Calculated properties

[r2SCAN] substitutional Al on the Ru site at the RuAl(110)/Ti(0001) coincidence interface, most stable site, one antisite atom per 1.26 nm², matched at 10:18 surface cells, rotated by 5.3°, Ti strained by -2.2% and -4.2% (remark: an idealized interface, with no sites tried inside the Ti; a lower structure may exist; a lower, rearranged form isn't counted): distance from the Al antisite atom to the nearest other Al atom = 2.69 Å, minimum Al-Ru distance from the antisite atom = 2.80 Å, Bader charge of the Al antisite = 0.90 e, volume of the Voronoi cell centered on the antisite Al atom = 14.4 Å³